Simulation summary

With rev-vdW-DF2, we obtain for the elementary reaction MoO2Br2(ads) + SiCl3(ads) → MoO2Br(ads) + SiBrCl3(ads) on Mo/Si-terminated tetr-MoSi2(110) (remark: this method puts whole depositions too far uphill) a ΔE_rxn (species adsorbed separately) of 0.50 eV. With RPBE//rev-vdW-DF2, we obtain for the surface step NiCl2* + Si* → NiCl* + SiCl* on the (111) face of nickel (remark: this method puts whole depositions too far uphill) a ΔE_rxn (species adsorbed separately) of -0.27 eV. Calculations on the reaction Rh(CH3C(O)CHC(CH2)O)(acac)2* → Rh(acac)2* + CH3C(O)CHC(CH2)O* on Rh(111) precovered with 23.5 B per nm² (1.57 nm² cell, acac: acetylacetonate) with optB88-vdW//rev-vdW-DF2 (remark: this method puts whole depositions too far uphill; the surface itself rearranges; the layer rearranges into a lower form than its reference; the layer rearranges into a higher form than its reference, and a lower one may exist; the layer has a lower arrangement that the search missed; the search may have missed a lower arrangement of the layer) yield a ΔE_rxn (species adsorbed separately) of -2.83 eV. With optB88-vdW//rev-vdW-DF2, we obtain for the reaction Ir(cod)(Cp)* → Ir(cyclo[CCH2CH2CHCHCH2CH2CH])(Cp)* + H* on Ir(211) (cod: 1,5-cyclooctadiene) (remark: this method puts whole depositions too far uphill; an adsorbate's ring lies on the surface, and has nearly left its metal) a ΔE_rxn (species adsorbed separately) of -1.23 eV. Calculations on the surface reaction SiH3Cl* → SiH3* + Cl* on the (110) face of CsCl-type RuSi with mixed Ru–Si termination and 2.1 preadsorbed C(CH2)3 per nm² (0.97 nm² cell, tmm: trimethylenemethane) with RPBE//rev-vdW-DF2 (remark: not checked against measurements; it may split as it lands) yield a ΔE_rxn (species adsorbed separately) of 0.09 eV. Calculations on the O-loss step CO2* → CO* + O* on the ScSi(010) slab (Sc/Si-terminated, bulk cell edges c < a < b) with r2SCAN+rVV10//rev-vdW-DF2 (remark: not checked against measurements) yield a ΔE_rxn (species adsorbed separately) of -0.11 eV. With HSE06-D3(BJ)//r2SCAN+rVV10, we obtain for the reaction O-InMe2* + OH → O-InMe(OH)* + Me (ligand's substitution by a radical; following O-H* + InMe3 → O-InMe2* + CH4; the grafted In is bonded to one O and one OH of the surface) on α-cristobalite SiO2(101) with 4.9 single silanols per nm² (1.63 nm² cell) (remark: not checked against measurements) a reaction energy after byproduct desorption, relative to the separated reactants of -1.24 eV, a ΔE_rxn (separated reactants → separated products, best site found) of -1.37 eV, an E(adsorbed products before desorption) − E(separated reactants) of -1.51 eV and an energy required to desorb the gaseous product of 0.27 eV. With HSE06-D3(BJ)//r2SCAN+rVV10, we obtain for the reaction SiH2Cl* + H* → SiH2* + HCl(g) (elimination from an adsorbed fragment; the group's Cl leaves with the other site's H) at two bonded surface atoms (Si-SiH2Cl and C-H) on otherwise hydrogen-covered (11-20) face of 4H-SiC (1.07 nm² cell) (remark: not checked against measurements; the reference surface relaxed to a lower form) a reaction energy to the separated products of 3.09 eV, a ΔE to the adsorbed products (before desorption) of 2.85 eV and an energy required to desorb the gaseous product of 0.24 eV. With RPBE//r2SCAN+rVV10, we obtain for the etch step (*Si)2(*SiH)SiBr + Br2(g) → (*Si)2SiBr2 + *SiHBr (Br2 breaking the Si-Si dimer bond) on (2×1)-reconstructed Si(100) surface with each dimer atom capped by a single H (1.18 nm² cell) (remark: not checked against measurements; the molecule's second half may instead land elsewhere or escape) an E_rxn (product minus isolated reactants) of -1.16 eV. With PBE0-D3(BJ) on r2SCAN+rVV10 geometries, we obtain for the reaction Sr-O + H2 → Sr-H + H-O of one molecule with one Sr-O bond in a-SrTiO3 (at one 2.48 Å bond picked as typical, with the attacked Sr bonded to 6 O, and the leaving O to 1 Ti and 3 Sr at angles of 99°, 110° and 149° to the bond) (remark: the same calculation in r2SCAN+rVV10 missed its lab check on reaction energies; a learned potential made the glass; other bonds change too; the search is unsure in glasses with a metal; reducing the cations instead may be far more favourable; the attacked bond doesn't fully break) a reaction energy ΔE referenced to the isolated molecule and the bare glass, negative if favorable of 0.82 eV. Calculations on the reaction Ge-Ge + CH3OH → Ge-OCH3 + H-Ge of one molecule with one Ge-Ge bond in a-GeSe (at one 2.52 Å bond picked for a low transition state and for a low product, with the attacked Ge bonded to 3 Se and 1 Ge, and the leaving Ge to 2 Se and 2 Ge at angles of 96°, 102° and 140° to the bond) with rev-vdW-DF2 on r2SCAN+rVV10 geometries (remark: the same calculation in r2SCAN+rVV10 missed its lab check on reaction energies; a learned potential made the glass) yield a reaction energy ΔE referenced to the isolated molecule and the bare glass, negative if favorable of 0.68 eV. With ωB97M-V//r2SCAN+rVV10, we obtain for the ligand transfer F* + HI → I* + HF, which hands I to a top Sc atom (originally bonded to 5 F) on ScF3(100) at its fivefold site (1.62 nm² cell) (remark: not checked against measurements) a reaction energy ΔE = E(separated products) − E(separated reactants) of -0.05 eV, an energy of reaction from the isolated reactants to the adsorbed products, without desorption of -0.26 eV and an energy change on desorption of the gaseous product of 0.21 eV.